{"formula": "crystalline Zr(NO₃)₄", "case": "molecular crystal, space group P21/c, 4 formula units per primitive cell, hypothetical packing copied from the Ti analogue", "xc": "r2SCAN-D4//rev-vdW-DF2", "remark": "the same calculation in rev-vdW-DF2 missed its lab check on differences between like compounds", "electronic energy change on sublimation (no vibrational terms) [kJ mol⁻¹]": 83.2, "subl. enthalpy (298 K) [kJ mol⁻¹]": 77.7, "ΔE_disp (D4 part of the static sublimation energy) [kJ mol⁻¹]": 43.9}
{"formula": "crystalline Zr(C₁₂H₂₂N₂Si₂)₂", "case": "molecular crystal, space group C2/c, 2 formula units per primitive cell", "xc": "r2SCAN-D4//rev-vdW-DF2", "remark": "the same calculation in rev-vdW-DF2 missed its lab check on differences between like compounds", "electronic energy change on sublimation (no vibrational terms) [kJ mol⁻¹]": 153.8, "ΔH_sub(298 K) estimated as ΔE_static − 2RT [kJ mol⁻¹]": 148.9, "ΔE_disp (D4 part of the static sublimation energy) [kJ mol⁻¹]": 104.5}
{"formula": "solid Zr(C11H23N2)(C5Me5)(Me)2 (C11H23N2 has SMILES CCN=C([N-]C(C)(C)C)C(C)(C)C)", "case": "molecular crystal, space group P21/c, 4 formula units per primitive cell, an ordered model of a disordered crystal", "xc": "r2SCAN+rVV10//rev-vdW-DF2", "remark": "the same calculation in rev-vdW-DF2 missed its lab check on differences between like compounds", "electronic energy change on sublimation (no vibrational terms) [kJ mol⁻¹]": 140.1, "ΔH_sub(298 K) estimated as ΔE_static − 2RT [kJ mol⁻¹]": 135.1}
{"formula": "crystalline Mn(CO)₅I", "case": "molecular crystal, space group Cmcm, 2 formula units per primitive cell", "xc": "r2SCAN-D4//rev-vdW-DF2", "remark": "the same calculation in rev-vdW-DF2 missed its lab check on differences between like compounds", "electronic energy change on sublimation (no vibrational terms) [kJ mol⁻¹]": 73.4, "subl. enthalpy (298 K) [kJ mol⁻¹]": 68.6, "ΔE_disp (D4 part of the static sublimation energy) [kJ mol⁻¹]": 43.6}
{"formula": "sublimation 1/2 Au2(C10H17N2)2(s) → AuC10H17N2(g) (C10H17N2 has SMILES CC1(C)CC2CC(C)(C)[N-]C2=N1)", "case": "molecular crystal, space group Pbca, 4 formula units per primitive cell", "xc": "rev-vdW-DF2", "remark": "this method missed its lab check on differences between like compounds; this functional's sublimation energies depend on the pseudopotentials", "electronic energy change on sublimation (no vibrational terms) [kJ mol⁻¹]": 349.6, "ΔH_sub(298 K) estimated as ΔE_static − 2RT [kJ mol⁻¹]": 344.7}
{"formula": "solid Hf(C16H34N2O2)(OiPr)2 (C16H34N2O2 has SMILES CN(CCN(C)CC([O-])C(C)(C)C)CC([O-])C(C)(C)C)", "case": "molecular crystal, space group P-1, 2 formula units per primitive cell, hypothetical packing copied from the Ti analogue", "xc": "PBE0-D4//rev-vdW-DF2", "remark": "the same calculation in rev-vdW-DF2 missed its lab check on differences between like compounds", "electronic energy change on sublimation (no vibrational terms) [kJ mol⁻¹]": 113.0, "ΔH_sub(298 K) estimated as ΔE_static − 2RT [kJ mol⁻¹]": 108.0, "ΔE_disp (D4 part of the static sublimation energy) [kJ mol⁻¹]": 134.1}
{"formula": "solid Bi(OtBu)3", "case": "molecular crystal, space group P63, 6 formula units per primitive cell", "xc": "PBE0-D4//rev-vdW-DF2", "remark": "the same calculation in rev-vdW-DF2 missed its lab check on differences between like compounds", "electronic energy change on sublimation (no vibrational terms) [kJ mol⁻¹]": 111.2, "subl. enthalpy (298 K) [kJ mol⁻¹]": 106.3, "ΔE_disp (D4 part of the static sublimation energy) [kJ mol⁻¹]": 111.5}
{"formula": "solid Ti(C7H7)(C5H5) (C7H7 has SMILES C1=CC=C[CH-]C=C1)", "case": "molecular crystal, space group Pnma, 4 formula units per primitive cell, hypothetical packing copied from the Zr analogue", "xc": "r2SCAN+rVV10//rev-vdW-DF2", "remark": "the same calculation in rev-vdW-DF2 missed its lab check on differences between like compounds", "electronic energy change on sublimation (no vibrational terms) [kJ mol⁻¹]": 107.4, "subl. enthalpy (298 K) [kJ mol⁻¹]": 101.4}
{"formula": "sublimation Ti2(OiPr)6Cl2(s) → Ti2(OiPr)6Cl2(g)", "case": "molecular crystal, space group P43212, 4 formula units per primitive cell", "xc": "rev-vdW-DF2", "remark": "this method missed its lab check on differences between like compounds; this functional's sublimation energies depend on the pseudopotentials", "electronic energy change on sublimation (no vibrational terms) [kJ mol⁻¹]": 138.4, "subl. enthalpy (298 K) [kJ mol⁻¹]": 135.4, "rigid-molecule static sublimation energy (in-crystal molecular geometry) [kJ mol⁻¹]": 145.3, "single-molecule energy change on optimisation in vacuo from the solid-state geometry [kJ mol⁻¹]": -6.9}
{"formula": "the sublimation Cu2(C8H17N2O)2(s) → Cu2(C8H17N2O)2(g) (C8H17N2O has SMILES COC(=NC(C)C)[N-]C(C)C)", "case": "molecular crystal, space group P-1, 4 formula units per primitive cell", "xc": "PBE0-D4//rev-vdW-DF2", "remark": "the same calculation in rev-vdW-DF2 missed its lab check on differences between like compounds", "electronic energy change on sublimation (no vibrational terms) [kJ mol⁻¹]": 127.6, "ΔH_sub(298 K) estimated as ΔE_static − 2RT [kJ mol⁻¹]": 122.6, "ΔE_disp (D4 part of the static sublimation energy) [kJ mol⁻¹]": 143.0}
{"formula": "solid Cr(hfac)3", "case": "molecular crystal, space group P21/c, 4 formula units per primitive cell", "xc": "r2SCAN+rVV10//rev-vdW-DF2", "remark": "the same calculation in rev-vdW-DF2 missed its lab check on differences between like compounds", "electronic energy change on sublimation (no vibrational terms) [kJ mol⁻¹]": 155.5, "ΔH_sub(298 K) estimated as ΔE_static − 2RT [kJ mol⁻¹]": 150.6}
{"formula": "solid Sn(C8H14NS2)2(Me)2 (C8H14NS2 has SMILES CN(C(=S)[S-])C1CCCCC1)", "case": "molecular crystal, space group Pnma, 4 formula units per primitive cell", "xc": "r2SCAN+rVV10//rev-vdW-DF2", "remark": "the same calculation in rev-vdW-DF2 missed its lab check on differences between like compounds", "electronic energy change on sublimation (no vibrational terms) [kJ mol⁻¹]": 191.7, "ΔH_sub(298 K) estimated as ΔE_static − 2RT [kJ mol⁻¹]": 186.7}
{"formula": "sublimation 1/2 Ga2(NMe2)4(Me)2(s) → GaC5H15N2(g)", "case": "molecular crystal, space group P21/c, 4 formula units per primitive cell, an ordered model of a disordered crystal", "xc": "r2SCAN-D4//rev-vdW-DF2", "remark": "the same calculation in rev-vdW-DF2 missed its lab check on differences between like compounds", "electronic energy change on sublimation (no vibrational terms) [kJ mol⁻¹]": 141.1, "subl. enthalpy (298 K) [kJ mol⁻¹]": 135.9}
{"formula": "solid-phase Ti(C₁₂H₂₃P)₂Cl₄ (with C₁₂H₂₃P given by the SMILES C₁CCC(PC₂CCCCC₂)CC₁)", "case": "molecular crystal, space group P21/c, 2 formula units per primitive cell", "xc": "r2SCAN+rVV10//rev-vdW-DF2", "remark": "the same calculation in rev-vdW-DF2 missed its lab check on differences between like compounds", "electronic energy change on sublimation (no vibrational terms) [kJ mol⁻¹]": 210.9, "ΔH_sub(298 K) estimated as ΔE_static − 2RT [kJ mol⁻¹]": 206.0}
{"formula": "solid Cu(C8H15N2)2 (C8H15N2 has SMILES CC[N-]C(C)=CC(C)=NC)", "case": "molecular crystal, space group P-1, 4 formula units per primitive cell", "xc": "r2SCAN-D4//rev-vdW-DF2", "remark": "the same calculation in rev-vdW-DF2 missed its lab check on differences between like compounds", "electronic energy change on sublimation (no vibrational terms) [kJ mol⁻¹]": 122.2, "ΔH_sub(298 K) estimated as ΔE_static − 2RT [kJ mol⁻¹]": 117.2, "ΔE_disp (D4 part of the static sublimation energy) [kJ mol⁻¹]": 81.0}
{"formula": "solid Co(C13H15)2 (C13H15 has SMILES CC(C)(C)[c-]1ccc2ccccc21)", "case": "molecular crystal, space group P21/c, 2 formula units per primitive cell", "xc": "rev-vdW-DF2", "remark": "this method missed its lab check on differences between like compounds; this functional's sublimation energies depend on the pseudopotentials", "electronic energy change on sublimation (no vibrational terms) [kJ mol⁻¹]": 140.7, "ΔH_sub(298 K) estimated as ΔE_static − 2RT [kJ mol⁻¹]": 135.8, "rigid-molecule static sublimation energy (in-crystal molecular geometry) [kJ mol⁻¹]": 143.1, "single-molecule energy change on optimisation in vacuo from the solid-state geometry [kJ mol⁻¹]": -2.3}